Cu4RuAl5 (P4/mmm, tetragonal) by PET-OMat-S (machine-learned potential) → lowest zone-center optical phonon frequency (negative if imaginary) 76.43 cm-1
Lu2S2Te (P-3m1, trigonal) by r²SCAN → lowest zone-center optical phonon frequency (negative if imaginary) 74.37 cm-1
LaCoZn3 (Pm-3m) by SevenNet-l3i5 (machine-learned potential) → lowest zone-center optical phonon frequency (negative if imaginary) -65.08 cm-1
Ag4CuAuTa2Te8 (I-4m2, tetragonal) by PET-OMat-S (machine-learned potential) → lowest zone-center optical phonon frequency (negative if imaginary) 23.52 cm-1
C6H7NTe3 (P2_1/m, monoclinic) by rVV10 → lowest zone-center optical phonon frequency (negative if imaginary) -38.45 cm-1
Ba4PbBr10 (I4/m, tetragonal) by PET-OMat-S (machine-learned potential) → lowest zone-center optical phonon frequency (negative if imaginary) 29.42 cm-1
C22H8NiO6S12 (P2_1/c, monoclinic), under an applied pressure of 1.5 GPa by MACE-MPA-0+D3(BJ) (machine-learned potential) → lowest zone-center optical phonon frequency (negative if imaginary) 10.86 cm-1
LaRuC2 (P41) by PET-OMAD-S (machine-learned potential) → lowest zone-center optical phonon frequency (negative if imaginary) 51.58 cm-1
Au7Ag2In2 (Immm, orthorhombic) by MACE-MPA-0 (machine-learned potential) → lowest zone-center optical phonon frequency (negative if imaginary) 38.61 cm-1
TiBiO3 (Pm-3m, cubic) by r²SCAN → lowest zone-center optical phonon frequency (negative if imaginary) -93.28 cm-1
CdMg4S2Se3 (I-4m2) by GGA-PBEsol → lowest zone-center optical phonon frequency (negative if imaginary) 41.40 cm-1
Y2PdMn3Ga4 (P-4m2) by PET-OMat-S (machine-learned potential) → lowest zone-center optical phonon frequency (negative if imaginary) 63.04 cm-1
Mo2CrNiN (P4/mmm, tetragonal) by MACE-MPA-0 (machine-learned potential) → lowest zone-center optical phonon frequency (negative if imaginary) 85.70 cm-1
Sb4Te2S (R-3m, rhombohedral) by rVV10 → lowest zone-center optical phonon frequency (negative if imaginary) 26.90 cm-1
Pd6AuCu2Sn3 (Pmmm, orthorhombic), -2.25% (010) biaxial strain, out-of-plane dimension fixed by r²SCAN → lowest zone-center optical phonon frequency (negative if imaginary) 62.06 cm-1
Ga5BN5P (Cm, monoclinic) by PET-MAD-S 1.6 (machine-learned potential) → lowest zone-center optical phonon frequency (negative if imaginary) -307.8 cm-1